## Sr7In [Cmcm]
r²SCAN results
largest atom-resolved magnetic moment: 0.15 Bohr magnetons
saturation magnetization: 0.05 T
magnitude of the spin polarisation P at the Fermi energy: 16 %

## Li4ScCr3Si4O16 [#3]
r²SCAN+U results
largest atom-resolved magnetic moment: 2.41 Bohr magnetons
saturation magnetization: 0.00 T
ferromagnetic stabilization energy relative to the lowest competing magnetic order: -24 meV per magnetic atom

## Eu2Hf7N11 [#12]
r²SCAN results
remark: the magnetic order is undecided
largest atom-resolved magnetic moment: 6.26 Bohr magnetons
saturation magnetization: 0.58 T
magnitude of the spin polarisation P at the Fermi energy: 94 %
ferromagnetic stabilization energy relative to the lowest competing magnetic order: 0.0 meV per magnetic atom

## La4PdCu2Si3HCl [#160]
r²SCAN results
remark: the magnetic order is undecided
largest atom-resolved magnetic moment: 0.16 Bohr magnetons
saturation magnetization: 0.04 T
magnitude of the spin polarisation P at the Fermi energy: 9 %

## Ni2RuMoRe2O11F [Amm2]
r²SCAN results
largest atom-resolved magnetic moment: 1.59 Bohr magnetons
saturation magnetization: 0.18 T
magnitude of the spin polarisation P at the Fermi energy: 100 %
ferromagnetic stabilization energy relative to the lowest competing magnetic order: 16 meV per magnetic atom

## AgMo2O7 [#113]
r²SCAN+U results
largest atom-resolved magnetic moment: 0.44 Bohr magnetons
saturation magnetization: 0.00 T
ferromagnetic stabilization energy relative to the lowest competing magnetic order: -33 meV per magnetic atom

## FeWN2 [P63mc]
r²SCAN results
largest atom-resolved magnetic moment: 3.43 Bohr magnetons
saturation magnetization: 0.00 T
magnitude of the spin polarisation P at the Fermi energy: 0.00 %
ferromagnetic stabilization energy relative to the lowest competing magnetic order: -4 meV per magnetic atom

## CuPt2O3 [#40]
r²SCAN results
largest atom-resolved magnetic moment: 0.58 Bohr magnetons
saturation magnetization: 0.00 T
ferromagnetic stabilization energy relative to the lowest competing magnetic order: -16 meV per magnetic atom